orthorhombic CuIrZr4 (Cmmm) | HISS | calculated band gap 0.00 eV
tetragonal PtHfO4 (I4_1md) | HSEsol (remark: without LO-TO splitting) | top optical phonon 816 cm-1
monoclinic GaAl2InAs2Sb2 (Pm), +1.5% biaxial (010) strain at constant perpendicular cell length | DFT (r2SCAN) | calculated band gap 0.29 eV
Pd2B (Pnnm), -1% uniaxial strain along [001] | DFT (r2SCAN) | calculated band gap 0.00 eV
monoclinic CaClI (C2/m), ε_[001] = +1.5%, uniaxial | SevenNet-l3i5+D3(BJ) (machine-learned potential) | volume 34.0 Å³/atom
L12 Rh3Ta (Pm-3m), ε_[110] = -1.2%, uniaxial | DFT-PBEsol | calculated band gap 0.00 eV
La4O4TeS (Cmmm) | SCAN0 | calculated band gap 4.25 eV
tetragonal SnNi6V (P4/mmm) | PET-OMat-S (machine-learned potential) (remark: without LO-TO splitting) | top optical phonon 280 cm-1
monoclinic MoVTaP3 (Cm) | PET-MAD-S 1.6 (machine-learned potential) (remark: without LO-TO splitting) | top optical phonon 408 cm-1
monoclinic SrGe2Cl6 (C2/m) | SOGGA (remark: doubtful: it includes the strain energy of another functional's geometry) | energy of formation -1.32 eV/atom
chalcopyrite BeSiAs2 (I-42d) | hybrid DFT (HSE06) | calculated band gap 1.69 eV
α-rhombohedral B, under 7.5 GPa pressure | DFT (r2SCAN) | bulk modulus 244 GPa; vs experiment: B (phase not stated) at ambient pressure: bulk modulus = 178 GPa (measurement temperature between 1 and 300 K)
rhombohedral Bi2Sr3Se4Te2 (R-3m), constrained to the Sr3Bi2S4Te2 lattice | HSE06+D3(BJ) (remark: without LO-TO splitting) | top optical phonon 221 cm-1
trigonal Cd2ZnSTe2 (P3m1) | DFT-PBEsol (remark: without LO-TO splitting) | top optical phonon 273 cm-1
monoclinic Ga4In2AuAgLa2 (C2), under biaxial strain of -0.8% in the (001) plane | hybrid DFT (HSE06) | calculated band gap 0.00 eV
monoclinic Na2K2SiCN4 (Cm) | hybrid DFT (HSE06) | calculated band gap 2.19 eV